First-principles data

r2SCAN gives CMn2 in C2/m (90° magnetic spiral) (remark: doubtful) an energy relative to the solution from a ferromagnetic initial guess of 70.54 meV per Mn atom.